| crystal | space group | case | theory | remark | result |
|---|---|---|---|---|---|
| Pd2Si | P-62m, no. 189 | Hf_Pd defect, most favorable crystallographically distinct site, rich conditions limited only by the pure elements or spontaneous vacancies, no other intermetallics or compounds included | r2SCAN meta-GGA | not checked against measurements; the whole cell distorts, so it may depend on the cell's size | solution energy (Pd-rich, Hf from bulk Hf) -0.16 eV; solution energy (Si-rich, Hf from bulk Hf) -1.19 eV |
| an extra Co atom in amorphous HfAl2O5 | - | charge 0, mean over cells' lowest sites | r2SCAN meta-GGA | not checked against measurements; a learned potential made the glass; the glass settled further in some cells | solution energy (against bulk Co) 2.33 eV; solution energy (against a free Co atom) -2.29 eV |
| ZrB2 | P6/mmm, no. 191 | C bound to the B vacancy, C adjacent to 3 B, including the cost of creating the vacancy, CH4 as C source with H2 as by-product, elemental reservoir for the removed B | r2SCAN+rVV10 on rescaled r2SCAN geometries | not checked against measurements | solution energy (without zero-point energy) 3.01 eV; solution energy (with zero-point energy from r2SCAN) 2.44 eV |
| Si22C22O33H66 model of organosilicate glass (SiCOH) with a methyl-to-silicon ratio of 1 | - | one Kr atom, lowest-energy site in one cell, centered 2.84 Å from the nearest atom of the pristine glass, shortest contact Kr–H 2.95 Å | rev-vdW-DF2 on r2SCAN+rVV10 geometries | not checked against measurements; the glass is a bond-switching model | solution energy (from the free gas, negative if bound) -0.26 eV |
| Ta4N3 | I4/mmm, no. 139 | H_i defect, most favorable position, H 6-fold coordinated by Ta, with respect to H in gaseous H2 | r2SCAN meta-GGA | not checked against measurements | solution energy (without zero-point energy) 0.00 eV; solution energy (with zero-point energy) -0.01 eV |
| MoC | P-6m2 | interstitial Ag | PBEsol on r2SCAN geometries | not checked against measurements; it pushes an atom of C off its site | solution energy (against bulk Ag) 11.19 eV |
| palladium interstitial in amorphous Ta40W35Si25 | - | optimized from starting points in the largest free-volume pockets, avg. over sites | r2SCAN meta-GGA | not checked against measurements; a learned potential made the glass; the glass settled further at some sites | solution energy (against bulk Pd) 0.17 eV |
| an extra Sn atom in amorphous Ru70Ta30 | - | relaxed from the largest voids, mean over sites | RPBE on r2SCAN geometries | not checked against measurements; a learned potential made the glass | solution energy (against bulk Sn) 0.41 eV; solution energy at the easiest hop's saddle (against bulk Sn) 2.08 eV |
| Ta2AlC | P63/mmc, no. 194 | Zn_i defect | optB86b-vdW on r2SCAN geometries | not checked against measurements | solution energy (against bulk Zn) 1.42 eV |
| NiSi2 | Fm-3m, no. 225 | Fe_Si defect, Δμi ≤ 0 and vacancy E_f ≥ 0 as the only bounds on the rich limits, no limits from other compounds | optB86b-vdW on r2SCAN geometries | not checked against measurements | solution energy (Ni-rich, Fe from bulk Fe) -0.28 eV; solution energy (Si-rich, Fe from bulk Fe) 0.21 eV |
| TaSi2 | P6222, no. 180 | Ga_Si defect, Δμi ≤ 0 and vacancy E_f ≥ 0 as the only bounds on the rich limits, no limits from other compounds | r2SCAN meta-GGA | not checked against measurements | solution energy (Ta-rich, Ga from bulk Ga) -0.38 eV; solution energy (Si-rich, Ga from bulk Ga) 0.30 eV |
| NbN | P-6m2, no. 187 | Y_Nb defect, Δμi ≤ 0 and vacancy E_f ≥ 0 as the only bounds on the rich limits, no limits from other compounds | optB86b-vdW on r2SCAN geometries | not checked against measurements | solution energy (Nb-rich, Y from bulk Y) 1.12 eV; solution energy (N-rich, Y from bulk Y) -1.56 eV |
| NbSi2 | P6222 | Al on Si's site, rich limits set by the pure elements or spontaneous vacancies, ignoring other compounds | RPBE on r2SCAN geometries | not checked against measurements | solution energy (Nb-rich, Al from bulk Al) -0.58 eV; solution energy (Si-rich, Al from bulk Al) 0.20 eV |
| OsAl | Pm-3m, no. 221 | Zn_Al defect, Δμi ≤ 0 and vacancy E_f ≥ 0 as the only bounds on the rich limits, no limits from other compounds | RPBE on r2SCAN geometries | not checked against measurements | solution energy (Os-rich, Zn from bulk Zn) 1.00 eV; solution energy (Al-rich, Zn from bulk Zn) 1.73 eV |
| NbAl3 | I4/mmm, no. 139 | Sn_Nb defect | RPBE on r2SCAN geometries | not checked against measurements | solution energy (against bulk Sn and bulk Nb) 4.40 eV |
| Mo3Si | Pm-3n, no. 223 | Mn_Mo defect | optB86b-vdW on r2SCAN geometries | not checked against measurements | solution energy (against bulk Mn and bulk Mo) 0.50 eV |
| MoSi2 | I4/mmm | interstitial Mn | optB86b-vdW on r2SCAN geometries | not checked against measurements; may not be converged with the cell's size | solution energy (against bulk Mn) 4.23 eV |
| tin interstitial in amorphous ZrO2 | - | defect charge +3, EF at mid-gap, mean over cells (lowest-energy site in each) | r2SCAN meta-GGA | not checked against measurements; a learned potential made the glass | solution energy (against bulk Sn) 0.34 eV; solution energy (against a free Sn atom) -2.79 eV |
| Mo3Al | Pm-3n, no. 223 | Ca_Al defect, Δμi ≤ 0 and vacancy E_f ≥ 0 as the only bounds on the rich limits, no limits from other compounds | RPBE on r2SCAN geometries | not checked against measurements | solution energy (Mo-rich, Ca from bulk Ca) 3.81 eV; solution energy (Al-rich, Ca from bulk Ca) 4.73 eV |
| nickel interstitial in amorphous Zn2SiO4 | - | defect charge +2, EF at mid-gap, mean over cells (lowest-energy site in each) | PBEsol on r2SCAN geometries | not checked against measurements; a learned potential made the glass | solution energy (against bulk Ni) 0.73 eV; solution energy (against a free Ni atom) -4.73 eV |
| aluminum interstitial in amorphous Al2SiO5 | - | defect charge +1, EF at mid-gap, mean over cells (lowest-energy site in each) | r2SCAN+rVV10 on r2SCAN geometries | not checked against measurements; a learned potential made the glass | solution energy (against bulk Al) -0.71 eV |
| Ni2Si | Pnma | Ru on Si's site, rich limits set by the pure elements or spontaneous vacancies, ignoring other compounds | RPBE on r2SCAN geometries | not checked against measurements | solution energy (Ni-rich, Ru from bulk Ru) 1.33 eV; solution energy (Si-rich, Ru from bulk Ru) 2.87 eV |
| TiSi2 | Cmcm | Cl trapped at a vacancy of Si, the lowest of the inequivalent Si sites, Cl next to 4 Ti and 8 Si, including the vacancy's formation, Cl taken from Cl2 gas, removed Si referred to the pure element | r2SCAN meta-GGA | not checked against measurements | solution energy (without zero-point energy) 2.26 eV; solution energy (with zero-point energy) 2.28 eV |
| Ta2C | P-3m1, no. 164 | In_C defect | PBEsol on r2SCAN geometries | not checked against measurements | solution energy (against bulk In and diamond) 9.50 eV |
| an extra Ir atom in borosilicate glass with four B to 15 Si | - | charge +1, Fermi level at mid-gap, mean over cells' lowest sites | HSE06 on r2SCAN geometries | not checked against measurements; the glass is a bond-switching model | solution energy (against a free Ir atom) -1.13 eV |
| Ti5Si3 | P63/mcm, no. 193 | Ga_Si defect | r2SCAN meta-GGA | not checked against measurements | solution energy (against bulk Ga and bulk Si) 0.82 eV |
| extra lanthanum atom in porous organosilicate glass (SiCOH) with a 2:3 methyl-to-Si ratio | - | defect charge +1, EF at mid-gap, mean over cells (lowest-energy site in each) | PBEsol on r2SCAN geometries | not checked against measurements; the glass is a bond-switching model | solution energy (against bulk La) -0.72 eV; solution energy (against a free La atom) -5.46 eV |
| WN | Pm-3m, no. 221 | Sn_N defect | optB86b-vdW on r2SCAN geometries | not checked against measurements | solution energy (against bulk Sn and N2) 6.24 eV |
| Os | P63/mmc, no. 194 | substitutional vanadium atom | PBEsol on r2SCAN geometries | not checked against measurements | solution energy (against bulk V) -0.81 eV |
| RuTi | Pm-3m | Si on Ti's site | PBEsol on r2SCAN geometries | not checked against measurements | solution energy (against bulk Si and bulk Ti) -0.40 eV |
| VN | P-6m2 | Rh on N's site | PBEsol on r2SCAN geometries | not checked against measurements; may not be converged with the cell's size | solution energy (against bulk Rh and N2) 9.56 eV |
| extra Ge atom in amorphous phosphosilicate with eight Si per P | - | defect charge +3, EF at mid-gap, mean over cells (lowest-energy site in each) | HSE06 on r2SCAN geometries | not checked against measurements; the glass is a bond-switching model | solution energy (against a free Ge atom) 2.67 eV |